Computed values

[AM05] MgZn2Te3 (Imm2), aluminum dopant on a zinc site, 1 out of 10 (remark: doubtful: it includes the strain energy of another functional's geometry): substitution energy E_sub = 1.18 eV
[r2SCAN] CdSnF6 (R-3), gallium dopant on a cadmium site, 1 out of 4: substitution energy E_sub = 0.73 eV